Calculations on the initial uptake of HfI4 with no inhibitor on Si(100)-(2×1), with one H on each dimer atom versus amorphous SiO2 with 4.1 OH per nm² (precursor at 10 Pa) with transition-state theory on HSE06-D3(BJ)//r2SCAN+rVV10 (no better than guessing on published processes) (remark: r2SCAN+rVV10 missed its lab check on sticking probabilities; first steps on ideal surfaces, not a film's selectivity; one patch of a glass that a learned potential made; the limits are for a further step that takes 1 s or no time; the reference surface relaxed to a lower form; the slab has a lower form; this approach missed its lab check on selectivity) yield a lower limit of the log10 uptake rate ratio (H-terminated Si/SiO$_{2}$) at 150 °C of -14.0, a lower limit of the log10 uptake rate ratio (H-terminated Si/SiO$_{2}$) at 250 °C of -12.4, a lower limit of the log10 uptake rate ratio (H-terminated Si/SiO$_{2}$) at 350 °C of -11.2, an upper bound on log10 of the ratio of the uptake rate on H-terminated Si to that on SiO$_{2}$ at 150 °C of -6.9, an upper bound on log10 of the ratio of the uptake rate on H-terminated Si to that on SiO$_{2}$ at 250 °C of -6.6 and an upper bound on log10 of the ratio of the uptake rate on H-terminated Si to that on SiO$_{2}$ at 350 °C of -6.4.